## GaSbSe₃, two-dimensional crystal, +2% biaxial strain in its plane
LDA results
work function Φ: 4.51 eV

## Ta₄SeTe, two-dimensional crystal, +1.5% uniaxial strain in its plane, at right angles to a shortest lattice vector
GGA-PBEsol results
work function Φ: 3.91 eV

## In₂ZnS₄, two-dimensional crystal, +3% uniaxial strain along a shortest lattice vector
GGA-PBE results
remark: doubtful
work function Φ: 6.71 eV

## NbSe₂, two-dimensional crystal
GGA-PBEsol results
work function Φ: 4.96 eV